Simulation summary

Q: What does PBEsol give for ZrSi3C4 in Amm2, No. 38?
A: The hole mass (harmonic mean over directions) is 1.251 m_e, the shear modulus (Hill average) is 83.42 GPa, the Young's modulus (Hill average) is 217.9 GPa, the Poisson's ratio (Hill average) is 0.306 and the longitudinal speed of sound in a polycrystal is 8.694 km/s.